Simulation summary

amorphous SiO₂ with 4.1 OH/nm², reaction [C2H3O2]* + Ru(tmm)(CO)3 → [C2H3O2]Ru(tmm)(CO)2* + CO (Ru(tmm)(CO)3 = tricarbonyl(trimethylenemethane)ruthenium) at a full inhibitor layer of acetic acid (bound by AcOH + OH* → C2H3O2* + H2O; 3.4 per nm²), less one molecule per cell,, 1.45 nm² cell, gas at 10 Pa
functional: transition-state theory on HSE06-D3(BJ)//r2SCAN+rVV10
remark: not checked against measurements; an unconfirmed saddle; one patch of a glass that a learned potential made; the slab has a lower form; with estimated vibrations
base-10 logarithm of the unimolecular rate constant from the adsorbed state in s⁻¹ at 250 °C: -6.2

amorphous Al₂O₃ with 7.2 OH/nm², reaction Si3H8 → SiH(SiH3)2* + H*, 1.11 nm² cell, gas at 10 Pa
functional: transition-state theory on rev-vdW-DF2//r2SCAN+rVV10
remark: this method missed its lab check on sticking probabilities; a higher saddle may lie on the way; includes a surface proton's move; one patch of a glass that a learned potential made; the slab has a lower form; with estimated vibrations
base-10 logarithm of the unimolecular rate constant from the adsorbed state in s⁻¹ at 250 °C: -2.3

bare Cu(111) slab, reaction Hf(NMe2)4 → Hf(NMe2)3* + NMe2* (Hf(NMe2)4 = tetrakis(dimethylamido)hafnium) at a full inhibitor layer of butanethiol (bound by BuSH → C4H9S* + ½ H2; 6.1 per nm²), less one molecule per cell,, 1.48 nm² cell, gas at 10 Pa
functional: transition-state theory on rev-vdW-DF2//r2SCAN+rVV10
remark: not checked against measurements; a surface atom is drawn up, over an unknown barrier; from a constrained structure, not a true saddle; its electronic state is in doubt; with estimated vibrations
base-10 logarithm of the unimolecular rate constant from the adsorbed state in s⁻¹ at 250 °C: -31.0

amorphous HfO₂ with 6.7 OH/nm², reaction Hf(NMe2)4 → HfC8H24N4(H)* (in which the surface's O-H bond parts, with what it took from the surface in brackets; Hf(NMe2)4 = tetrakis(dimethylamido)hafnium) at a full inhibitor layer of 3-hexyne (bound by hexyne + H* → C6H11*; 2.5 per nm²), 1.19 nm² cell, gas at 10 Pa
functional: transition-state theory on HSE06-D3(BJ)//r2SCAN+rVV10
remark: not checked against measurements; one patch of a glass that a learned potential made; with estimated vibrations
base-10 logarithm of the unimolecular rate constant from the adsorbed state in s⁻¹ at 250 °C: -0.8

pristine TiN(100), reaction [C8H10N]* + Ru(EtCp)2 → EtCp* + [C8H10N]Ru(EtCp)* (Ru(EtCp)2 = bis(ethylcyclopentadienyl)ruthenium) at a full inhibitor layer of N,N-dimethylaniline (bound by PhNMe2 → C8H10N* + ½ H2; 2.2 per nm²), less one molecule per cell,, 1.78 nm² cell, gas at 10 Pa
functional: transition-state theory on optB88-vdW//r2SCAN+rVV10
remark: not checked against measurements; from a constrained structure, not a true saddle; its electronic state is in doubt; with estimated vibrations
base-10 logarithm of the unimolecular rate constant from the adsorbed state in s⁻¹ at 250 °C: -39.0

Cu₂O(100) model of the Cu native oxide, with 5.6 bridging OH sites per nm², reaction O-[C4H12NSi]* + Ru(EtCp)2 → O-Ru(EtCp)* + [C4H12NSi]EtCp (Ru(EtCp)2 = bis(ethylcyclopentadienyl)ruthenium) at a full inhibitor layer of bis(dimethylamino)dimethylsilane (bound by SiMe2(NMe2)2 + H* → SiC4H12N* + C2H7N; 1.4 per nm²), 1.43 nm² cell, gas at 10 Pa
functional: transition-state theory on optB88-vdW//r2SCAN+rVV10
remark: not checked against measurements; from a constrained structure, not a true saddle; with estimated vibrations
base-10 logarithm of the unimolecular rate constant from the adsorbed state in s⁻¹ at 250 °C: -29.1

hydroxylated monoclinic ZrO₂(1̄11) with 4.5 bridging OH nm⁻², reaction [C2H3O2]* + Ru(tmm)(CO)3 → [C2H3O2]Ru(tmm)(CO)2* + CO (Ru(tmm)(CO)3 = tricarbonyl(trimethylenemethane)ruthenium) at a full inhibitor layer of acetic acid (bound by AcOH + OH* → C2H3O2* + H2O; 4.5 per nm²), less one molecule per cell,, 1.33 nm² cell, gas at 10 Pa
functional: transition-state theory on optB88-vdW//r2SCAN+rVV10
remark: not checked against measurements; an unconfirmed saddle; with estimated vibrations
base-10 logarithm of the unimolecular rate constant from the adsorbed state in s⁻¹ at 250 °C: -5.3

bare Mo(110) slab, reaction SiMe3(NEt2) → SiMe3* + NEt2* (SiMe3(NEt2) = (diethylamino)trimethylsilane), 1.12 nm² cell, gas at 10 Pa
functional: transition-state theory on optB88-vdW//r2SCAN+rVV10
remark: r2SCAN+rVV10 missed its lab check on sticking probabilities; with estimated vibrations
base-10 logarithm of the unimolecular rate constant from the adsorbed state in s⁻¹ at 250 °C: 4.5

a-WO₃ surface (4.1 OH nm⁻²) representing the native oxide of tungsten, reaction MoCp2H2 → MoH(C5H5)2* + H* (MoCp2H2 = bis(cyclopentadienyl)dihydridomolybdenum), 1.46 nm² cell, gas at 10 Pa
functional: transition-state theory on HSE06-D3(BJ)//r2SCAN+rVV10
remark: r2SCAN+rVV10 missed its lab check on sticking probabilities; a higher saddle may lie on the way; an unconfirmed saddle; one patch of a glass that a learned potential made; with estimated vibrations
base-10 logarithm of the unimolecular rate constant from the adsorbed state in s⁻¹ at 250 °C: -1.3

bare W(110), reaction HfCl4 → HfCl3* + Cl* at a full inhibitor layer of bis(dimethylamino)dimethylsilane (bound by SiMe2(NMe2)2 → SiC4H12N* + C2H6N*; 1.3 per nm²), less one molecule per cell,, 1.48 nm² cell, gas at 10 Pa
functional: transition-state theory on rev-vdW-DF2//r2SCAN+rVV10
remark: not checked against measurements; with estimated vibrations
base-10 logarithm of the unimolecular rate constant from the adsorbed state in s⁻¹ at 250 °C: 10.8

amorphous TiO₂ with 4.1 OH/nm², reaction O-H* + MoCl5 → O-MoCl4* + HCl at a full inhibitor layer of aniline (bound by aniline + OH* → C6H6N* + H2O; 2.7 per nm²), 1.46 nm² cell, gas at 10 Pa
functional: transition-state theory on optB88-vdW//r2SCAN+rVV10
remark: not checked against measurements; from a constrained structure, not a true saddle; its electronic state is in doubt; one patch of a glass that a learned potential made; the products lie above the transition state; with estimated vibrations
base-10 logarithm of the unimolecular rate constant from the adsorbed state in s⁻¹ at 400 °C: 5.4

bare Ru(0001) slab, reaction [C6H17N2Si]* + Ti(NMe2)4 → NMe2* + [C6H17N2Si]Ti(NMe2)3* (Ti(NMe2)4 = tetrakis(dimethylamido)titanium) at a full inhibitor layer of bis(dimethylamino)dimethylsilane (bound by SiMe2(NMe2)2 → SiC6H17N2* + ½ H2; 1.9 per nm²), 1.57 nm² cell, gas at 10 Pa
functional: transition-state theory on optB88-vdW//r2SCAN+rVV10
remark: not checked against measurements; from a constrained structure, not a true saddle; with estimated vibrations
base-10 logarithm of the unimolecular rate constant from the adsorbed state in s⁻¹ at 250 °C: -21.4

dimerized Si(100)-(2×1) surface saturated with one H atom per dimer atom, reaction butanal → C4H8O(H)* (in which the surface's Si-H bond parts, with what it took from the surface in brackets), 1.18 nm² cell, gas at 10 Pa
functional: transition-state theory on ωB97M-V//r2SCAN+rVV10
remark: r2SCAN+rVV10 missed its lab check on sticking probabilities; with estimated vibrations
base-10 logarithm of the unimolecular rate constant from the adsorbed state in s⁻¹ at 250 °C: -1.6

amorphous Si₃N₄ with surface densities of 4.3 NH₂ and 4.3 NH per nm², reaction Ru(tmm)(CO)3 → Ru(tmm)(CO)2* + CO (Ru(tmm)(CO)3 = tricarbonyl(trimethylenemethane)ruthenium) at a full inhibitor layer of 2,2,6,6-tetramethyl-3,5-heptanedione (enol) (bound by Hthd + NH2* → C11H19O2* + NH3; 1.7 per nm²), 1.16 nm² cell, gas at 10 Pa
functional: transition-state theory on optB88-vdW//r2SCAN+rVV10
remark: not checked against measurements; from a constrained structure, not a true saddle; its edge-sharing tetrahedra may be unusually reactive; one patch of a glass that a learned potential made; the slab has a lower form; with estimated vibrations
base-10 logarithm of the unimolecular rate constant from the adsorbed state in s⁻¹ at 250 °C: -36.5

H-terminated Si₀.₅Ge₀.₅(100)-(2×1) (one H per dimer atom), reaction Si-H* + Hf(NMe2)4 → Si-Hf(NMe2)3* + HNMe2 (Hf(NMe2)4 = tetrakis(dimethylamido)hafnium), 1.22 nm² cell, gas at 10 Pa
functional: transition-state theory on HSE06-D3(BJ)//r2SCAN+rVV10
remark: r2SCAN+rVV10 missed its lab check on sticking probabilities; a lower path may exist; one random arrangement of the alloy; with estimated vibrations
base-10 logarithm of the unimolecular rate constant from the adsorbed state in s⁻¹ at 250 °C: 7.3

bare Pt(111) slab, reaction BuSH → C4H9S* + H* (by C-H scission; BuSH = butanethiol), 1.07 nm² cell, gas at 10 Pa
functional: transition-state theory on optB88-vdW//r2SCAN+rVV10
remark: r2SCAN+rVV10 missed its lab check on sticking probabilities; its electronic state is in doubt; with estimated vibrations
base-10 logarithm of the unimolecular rate constant from the adsorbed state in s⁻¹ at 250 °C: 3.6

bare C54-TiSi2(001), reaction [C4H7O]* + Hf(NMe2)4 → NMe2* + [C4H7O]Hf(NMe2)3* (Hf(NMe2)4 = tetrakis(dimethylamido)hafnium) at a full inhibitor layer of butanal (bound by butanal → C4H7O* + H*; 3.8 per nm²), 1.57 nm² cell, gas at 10 Pa
functional: transition-state theory on optB88-vdW//r2SCAN+rVV10
remark: not checked against measurements; from a constrained structure, not a true saddle; the slab has a lower form; with estimated vibrations
base-10 logarithm of the unimolecular rate constant from the adsorbed state in s⁻¹ at 250 °C: -8.6